At the r2SCAN molecular dynamics level, the recoil ejection of MgF2 from the surface of initially bare MgO(100), then modified (O replaced by 2 F: 0.7 per nm²) (kick along the outward normal to the group MgF2 as a whole with ligands that it shared with its neighbours, which has 4 Mg-O and 5 F-Mg bonds to the surface and whose Mg lies 1.41 Å below the highest atom, 1.41 nm² cell at 0 K, one trajectory after a recoil of 11.7 eV) shows an out-of-plane translational kinetic energy of the MgF2 group at time 110.67 fs of 0.62 eV.